DFT results

GaAlN2 (space group P4/nmm), P = 5 GPa
functional: SG4
volume: 8.7 Å³/atom